Calculated properties

r2SCAN gives Fr2KRhF6 (Fm-3m) a mean electron effective mass of 3.90 electron masses. r²SCAN+rVV10 shifted to the HSE06 gap predicts that Ag2CuPdBr6 (P1) has a refractive index at 589 nm (at 23° from b) of 2.01, a refractive index at 589 nm (at 41° from c) of 2.65 and a refractive index at 589 nm (at 49° from c) of 3.69.